{"compound": "GaN/Al0.75Ga0.25N heterostructure on a (0001) GaN substrate", "method": "HSE06 + spin-orbit coupling", "remark": "this method failed a lab check: barrier for holes", "valence band offset (GaN relative to Al0.75Ga0.25N) [eV]": 0.426}
{"compound": "Fm-3m TiN(100)/P6_3mc BeO(10-10) junction", "method": "r2SCAN+rVV10", "minimum interfacial distance [Å]": 2.02, "interfacial dipole [eV]": -0.517}
{"compound": "Ta3Mo on amorphous HfO2", "method": "r2SCAN with HSE06 band edges", "remark": "a learned potential made the glass; doubtful", "barrier height Φ_Bp [eV]": 4.12}
{"compound": "Pnma Ru4Si3(010)/P2_1/m TiS3(001) junction", "method": "r2SCAN+rVV10", "remark": "this method failed a lab check: work of separation", "interfacial work of separation [J/m^2]": 0.945}
{"compound": "Fm-3m Ag(110)/Pnma GdScO3(001) junction", "method": "r2SCAN+rVV10", "minimum interfacial distance [Å]": 2.21, "interfacial dipole [eV]": -0.0552}
{"compound": "Mg4TiN4", "space_group": "P-1", "method": "r2SCAN", "formation enthalpy [eV atom⁻¹]": -1.17}
{"compound": "Pd(001) on SrHfO3(001) (orthorhombic perovskite structure)", "method": "r2SCAN+rVV10", "film–substrate separation [Å]": 1.91}
{"compound": "Fd-3m Si(110)/Fd-3m La2Zr2O7(110)", "method": "r2SCAN+rVV10 with HSE06 band edges", "valence band offset (Si relative to La2Zr2O7) [eV]": 3.33, "conduction band offset (Si relative to La2Zr2O7) [eV]": -1.10}
{"compound": "RaGeS3", "space_group": "P21/c", "method": "r2SCAN+rVV10", "shear elastic modulus [GPa]": 14, "elastic modulus (E) [GPa]": 35}
{"compound": "Fm-3m Na2Se(110)/Pnma CaH2(100) junction", "method": "r2SCAN+rVV10", "interfacial work of separation [J/m^2]": 0.630, "minimum interfacial distance [Å]": 2.14, "interfacial dipole [eV]": -0.902}
{"compound": "interface between Mo(110) and LiF(001) (rock salt type)", "method": "r2SCAN+rVV10", "film–substrate separation [Å]": 2.67}
{"compound": "Cr3Si on SiGe(001)", "method": "r2SCAN with HSE06 band edges", "barrier height Φ_Bn [eV]": 0.710, "barrier height Φ_Bp [eV]": 0.324}